Within r2SCAN, W3MoSe4Te4 (space group Cm, no. 8) (remark: doubtful: it includes the strain energy of another functional's geometry) is found to have a ΔE_f of -0.37 eV per atom.